Q: What does r2SCAN+rVV10 give for GST124 [R3m, rhombohedral]?
A: The magnetic moment is 0.00 μB per atom.

Task: estimate the HSE06 result for Ca₂TaSbO₇ [Imma, orthorhombic].
Answer: calculated energy gap 5.05 eV

Task: estimate the r2SCANh result for cadmium indium sulfide [Imma, orthorhombic].
Answer: magnetic moment 0.00 μB per atom

Task: estimate the r²SCAN result for ReCo3Ni2 [P-62m].
Answer: magnetic moment 1.01 μB per atom

Task: estimate the r2SCAN+rVV10 result for ordered ScMg₀.₇₅Cd₀.₂₅SbTe [P4/mmm, tetragonal].
Answer: volume 26.0 Å³ per atom

Q: What does HSE06 give for Mg₂GeSeBrCl₃ [P3̄m1, trigonal]?
A: The calculated minimum direct band gap is 3.17 eV and the calculated electronic band gap E_g with SOC included is 2.83 eV.

Q: What does HSE06 give for MgZnO2 [Pmc21]?
A: The enthalpy of formation is -2.13 eV atom⁻¹.

Task: estimate the HSE06 result for CdCN2 [R-3m].
Answer: calculated minimum direct band gap 3.70 eV and calculated electronic band gap E_g with SOC included 3.63 eV

Task: estimate the r²SCAN result for Cr2GeO6 [Cmmm].
Answer: mass density 5.36 g/cm3, energy relative to the most stable decomposition products 11 meV per atom, atomisation energy per atom 5.15 eV atom⁻¹ and Fermi-level density of states 0.13 per eV per atom

Q: What does r²SCAN give for delafossite AgFeO2 [R-3m]?
A: The enthalpy of formation is -1.12 eV atom⁻¹.

Task: estimate the HSEsol result for BaAg₂SiTe₄ [I4̄2m, tetragonal].
Answer: calculated minimum direct band gap 0.59 eV, calculated electronic band gap E_g with SOC included 0.61 eV, mass density 5.96 g/cm3 and energy relative to the most stable decomposition products 6 meV per atom

Q: What does r²SCAN give for Fe5Co9NiSi5 [Imm2]?
A: The enthalpy of formation is -0.39 eV atom⁻¹.

Q: What does HSE06 give for hafnium nitride iodide [Pmmn, orthorhombic]?
A: The calculated energy gap is 2.60 eV.

Task: estimate the r²SCAN result for the Zn₂Be₃Te₅ (304̄) surface [P2₁, monoclinic].
Answer: ionization energy 5.63 eV

Task: estimate the DD-RSH-CAM with spin-orbit coupling result for chalcopyrite Ga₀.₅Al₀.₅As [I4̄2d, tetragonal].
Answer: calculated energy gap 2.03 eV

Q: What does r2SCAN+U give for Sr₂TaVO₆ [I4/mmm, tetragonal]?
A: The enthalpy of formation is -3.24 eV atom⁻¹.

Task: estimate the r²SCAN result for Hf₁₈Sn₅SbO₄₈ [P2, monoclinic].
Answer: calculated energy gap 2.02 eV

Task: estimate the r²SCAN result for the (11-1) surface of AgCu2O4 [P21].
Answer: fluorine adsorption energy calculated with the r²SCAN functional 0.51 eV

Q: What does r²SCAN give for the LiSrBiMoO₆ (100) surface [P2₁, monoclinic]?
A: The γ_surf is 0.52 J/m2.

Task: estimate the HSE06 result for GaAsO₃ [P1̄, triclinic].
Answer: calculated energy gap 4.90 eV

Q: What does r²SCAN give for KBi₃O₅ [Pc, monoclinic]?
A: The magnetic moment is 0.00 μB per atom.

Q: What does r²SCAN give for Ba₂Sc₈Mg₃Ir₅ [I4/mmm, tetragonal]?
A: The magnetic moment is 0.00 μB per atom.

Task: estimate the GGA-PBEsol result for ordered SrSn₀.₅Ge₁.₅P₃O₁₂ [Cm, monoclinic].
Answer: volume 12.2 Å³ per atom

Task: estimate the r²SCAN result for the (20-21) surface of TaPt7 [P-6m2].
Answer: γ_surf 1.92 J/m2